Simulation summary

| crystal | symmetry | case | method | highest magnon frequency at 300 K [THz] | line width Δν of the topmost magnon mode at 300 K [THz] | Néel temperature used in the spin-dynamics simulation [K] |
|---|---|---|---|---|---|---|
| CaCrSb | P4/nmm | couplings: orders-hse06, transition: Néel, kelvin: 300 | UppASD on a fit to orders in HSE06 | 32.1 | 2.3 | 658 |
| Co3F10 | P2_1 | couplings: orders-hse06, transition: Néel, kelvin: 300 | UppASD on a fit to orders in HSE06 | 12.2 | 2.0 | 398 |
| SrCrSb | P4/nmm | couplings: orders-hse06, transition: Néel, kelvin: 300 | UppASD on a fit to orders in HSE06 | 31.1 | 1.5 | 799 |
| NaMnAs | P4/nmm | couplings: orders-hse06, transition: Néel, kelvin: 300 | UppASD on a fit to orders in HSE06 | 31.5 | 2.3 | 498 |